Computed values

hexagonal Hf6CrAl2 intermetallic [P-62m] by r2SCAN+SOC → MAE density 1.01 MJ/m³, magnetic anisotropy energy (MAE) 1.1 meV per magnetic atom